Simulation summary

Q: What does revM11 give for Mg2CrTaN4 in P2/m (+1.5% axial strain in the [100] direction)?
A: The calculated band gap is 6.45 eV.

Task: estimate the hybrid DFT (HSE06) result for Y2Al3 in Cmcm.
Answer: calculated band gap 0.00 eV

Task: estimate the PBEsol+DMFT result for MnTl12 in Im-3.
Answer: calculated band gap 0.00 eV

Q: What does DFT-LDA give for PdSnSe4 in C2/m (starting from the C2/m structure)?
A: The calculated band gap is 0.00 eV.

Task: estimate the LDA (VWN) result for Zn2HfZrN4 in P2/m.
Answer: calculated band gap 1.33 eV

Q: What does DFT (PBEsol) give for SmSeF in P4/nmm (lattice fixed to that of SmSF)?
A: The calculated band gap is 0.00 eV.

Task: estimate the DFT (r2SCAN) result for Ga3InAs4 in P3m1.
Answer: calculated band gap 0.34 eV
Experimentally, In0.25Ga0.75As (alloy, F-43m) has a band gap of 1.18 eV (film, strained on GaAs, optical measurement).

Task: estimate the PBEsol+DMFT result for MnNi2 in P21/m (-1.5% axial strain in the [100] direction).
Answer: calculated band gap 0.00 eV

Q: What does DFT-LDA give for KNaTa2O6 in Amm2 (5 GPa)?
A: The calculated band gap is 2.15 eV.

Task: estimate the WC result for Ir2Ni2Ge3Si in Pm (under biaxial strain of +3% in the (010) plane).
Answer: calculated band gap 0.00 eV

Q: What does vdW-DF-cx give for Ni3P2 in P-4m2?
A: The calculated band gap is 0.00 eV.

Task: estimate the hybrid DFT (HSE06) result for HfWS2Te2 in P3m1.
Answer: calculated band gap 0.00 eV

Q: What does DFT (PBEsol) give for Nb2WCo4Ni in Pmmm?
A: The calculated band gap is 0.00 eV.

Q: What does DFT (PBEsol) give for CaCu2O2 in I41/amd?
A: The calculated band gap is 1.37 eV.

Task: estimate the hybrid DFT (HSE06) result for Al2B2P3Sb in P3m1 (lattice fixed to that of Al2B2P3As).
Answer: calculated band gap 0.00 eV

Q: What does DFT (r2SCAN) give for AgZn2GaO4 in I-42m (at 16 GPa)?
A: The calculated band gap is 0.41 eV.